Simulation summary

TASK run on orthorhombic Ga₂AlSb₃ (gallium aluminum antimonide) (No. 36), (100) facet, 19.4 Å thick layer finished: ionization energy = 4.75 eV
HSEsol run on ZnAs2 (P43212), (001) surface, 9.7 Å film finished: ionization energy = 5.15 eV
r²SCAN+D3(BJ)-ATM run on Cd2HgTe3 (Imm2), (010) surface, 13.8 Å film finished: ionization energy = 5.26 eV
PBEsol run on orthorhombic AlGa₂PAs₂ (No. 44), (010) facet, 5.9 Å thick layer finished: ionization energy = 5.19 eV
HSE12s+SOC run on rhombohedral FrKCl₂ (francium potassium chloride) (No. 166), (11-20) facet, 9.3 Å thick layer finished: ionization energy = 6.57 eV
r²SCAN+rVV10 run on CsYMnBr6 (P312), (11-20) surface, 7.0 Å film finished: ionization energy = 7.04 eV
optB86b-vdW run on rhombohedral MgPSe₃ (No. 148), 2D sheet, 1 layer thick finished: ionization energy = 6.04 eV
PBEsol run on GaAl2PAs2 (Immm), (100) surface, 3.6 Å film finished: ionization energy = 4.88 eV
PBEsol run on trigonal ordered Cd₀.₅Hg₀.₅S₀.₅Se₀.₅ (No. 156), (11-20) facet, 6.3 Å thick layer finished: ionization energy = 5.79 eV
HSE06 run on PdGeS3 (Cmc21), sheet, 1 layer finished: ionization energy = 6.34 eV
HSE06 run on rhombohedral SrBiO₃ (strontium bismuth oxide) (No. 148), (11-20) facet, 9.1 Å thick layer finished: ionization energy = 5.73 eV
WC run on YLuO3 (R3c), (11-20) surface, 8.5 Å film finished: ionization energy = 5.44 eV